Calculated properties

GGA-PBEsol predicts that an ordered alloy with Y substituting for 1 of 4 Al atoms in aluminium nitride (P6_3mc) (wurtzite structure, neutral Al3YN4 cell of symmetry P3m1, Y fills whole (0001) planes) has a mean lattice parameter ⟨a⟩ (host-cell basis) of 3.251 Å and a mean c lattice constant per host cell of 5.294 Å.